Calculated properties

Compound; Space group; Theory; Computed band gap [eV]
KCoO2; P4/nmm; HSE06; 3.23
Sr2Cu(PO4)2; C2/m; HSE06; 4.19